Calculated properties

With RPBE//r²SCAN+rVV10, we obtain for the reaction LaH3* → La vacancy + LaH3(g) at a top La atom (originally bonded to 9 F) on LaF3(0001) (1.33 nm² cell) (remark: not checked against measurements) a desorption energy of the etching product of 4.41 eV.
Calculations on IrF* → Ir* + F* on O-precovered Ir(111) (7.8 O/nm²) (1.03 nm² surface supercell) with RPBE//rev-vdW-DF2 (remark: the barrier may be too high, as the path starts above the reactants' lowest state) yield an activation barrier relative to the adsorbed reactant of 1.10 eV, an ETS − E(separately adsorbed products) of 0.94 eV and a change in transition-state energy from the clean surface, with both energies relative to the gas of 0.58 eV.
Calculations on polar Pca21 HfO2 containing 6.25 La atoms per 100 cation sites and 1.56 compensating vacancies per 100 O sites (dopants successively filling adjacent cation sheets normal to [001]) (Hf30La2O63 supercell, cell shape and volume relaxed to zero stress) with DFT-r2SCAN (remark: not checked against measurements) yield an a-axis lattice parameter of 5.270 Å, a unit-cell edge b of 5.065 Å and a cell parameter c of 5.093 Å.
With DFT-r2SCAN, we obtain for an O atom (of a hydroxyl; neighbours Zn at 2.04 Å (which has 4 O), Zn at 2.18 Å (5 O), In at 2.24 Å (5 O); H at 0.968 Å; 0.97 Å from the defect) at interstitial H (charge -1; as a hydroxyl; nearest metals Zn at 2.5 Å, In at 2.7 Å, Zn at 2.7 Å, Ga at 3.0 Å and Zn at 3.2 Å) in a-InGaZnO4 (low density, 5.24 g/cc) (remark: not checked against measurements; a learned potential made the glass; metals trap two of the electrons, and in HSE06 such forms are almost never as stable as charge +1; includes a lasting rearrangement of the glass; without the cell's charged background, about 0.2 eV higher per unit of positive charge; with the core hole its sign may differ) an initial-state contribution to the O 1s binding energy shift from the average over O atoms in the defect-free film of 0.69 eV and an initial-state oxygen 1s core-electron binding energy minus that of the same atom without the defect of 0.87 eV.
With r²SCAN-D4//ωB97X-D3(BJ), we obtain for the gas-phase dissociative ionization e⁻ + InCl2(dmp) → InCl(dmp)⁺ + Cl + 2 e⁻ (dmp: 3-dimethylaminopropyl) (remark: not checked against measurements) a 0 K thermochemical limit for the reaction of 10.07 eV.
Calculations on one Sn atom on suspended single-layer 1H-WS2 containing one W vacancy with rev-vdW-DF2 on r²SCAN+rVV10 geometries (remark: not checked against measurements; a trap on the path costs more to leave; leaving the opening costs more) yield an out-of-plane migration barrier through the layer from the landing site of 1.04 eV.
With transition-state theory on r²SCAN+rVV10, we obtain for the reaction C6H17N2Si* + H2 → SiMe2(NMe2)2 + H* at a full inhibitor layer of bis(dimethylamino)dimethylsilane (bound by SiMe2(NMe2)2 → SiC6H17N2* + ½ H2; 1.9 per nm²) on Ru (0001), bare (at a gas pressure of 10 Pa, in a 1.57 nm² simulation cell) (remark: this method missed its lab check on layers' densities and losses; the reference surface relaxed to a lower form) an Ea(from adsorbed state, 250 °C) in the Arrhenius rate law of 0.28 eV, a log10(A / s⁻¹) for the reaction from the adsorbed state at 250 °C of 12.0, a log10 k_fwd (k_fwd in s⁻¹, adsorbed reactant) at 250 °C of 9.3, a log10 kr (reverse reaction, kr in s⁻¹) at 250 °C of 5.1, an Arrhenius desorption energy E_des of the gaseous product, T = 250 °C of 1.25 eV and a log10 A (s⁻¹) for desorption of the gaseous product at 250 °C of 21.3.
With ωB97M-V//ωB97X-D3(BJ), we obtain for electron-impact dissociative attachment of CHF2CF2CHF2 gas forming CHF2CFCHF2 and F⁻ (parent molecule: 1,1,2,2,3,3-hexafluoropropane) (remark: not checked against measurements) a 0 K thermochemical limit for the reaction of 1.69 eV.